First-principles data

[PBE+D3(BJ)+SOC] NaCuMgTe2 (space group P-4m2, tetragonal) (remark: doubtful: it includes the strain energy of another functional's geometry): ΔE_f = -0.41 eV atom⁻¹
[PET-OMAD-S (machine-learned potential)] ZnSiN2 (space group R3m, rhombohedral): elastic modulus C44 = 74.86 GPa, Voigt-Reuss-Hill Poisson ratio ν_VRH = 0.284, isotropic aggregate V_P = 7.938 km/s, transverse acoustic velocity v_T in polycrystalline form = 4.358 km/s, θ_D from elastic constants = 661.3 K
[r2SCAN+rVV10] ordered PtS0.5Se1.5 (space group P-1, triclinic): density of states within about 0.4 eV of the Fermi energy = 0.184 states/eV per atom
[GGA-PBEsol] InGaO3 II, under biaxial strain of +2% in the (0001) plane, other dimensions fixed: static relative permittivity = 13.8